Calculated properties

WZr₂Hf₂C₅ [R3̄m], (0001)-plane biaxial strain: -1% by PBEsol => electronic density of states near the Fermi level (within about 0.2 eV) 0.218 states/eV per atom, strain energy per atom 4.044 meV atom⁻¹, ⟨σ_∥⟩ (tension positive) -5.591 GPa
V₂SSe₂ [P3̄m1], P = 3 GPa by rSCAN => electronic density of states near the Fermi level (within about 0.2 eV) 0.570 states/eV per atom, spin polarization near the Fermi level -31.86 %, highest spin magnetic moment among all atomic sites 1.694 Bohr magnetons